Computed values

rev-vdW-DF2 predicts that the step from cyclo[C(CH(CH$_2$)$_2$)CCHC(CH$_3$)(O)CCH]* and O* (initial state) to cyclo[C(CH(CH)(CH$_2$))CCHC(CH$_3$)(O)CCH]* and OH* (final state) on the Ru(10$\bar{1}$5) facet (remark: this method missed its lab check) has an E$_{act}$ vs. separately adsorbed reactants of 1.59 eV.
RPBE//rev-vdW-DF2 predicts that NH* + O* → OH* + N* on Mo(110) has an E$_{act}$ vs. separately adsorbed reactants of 1.63 eV.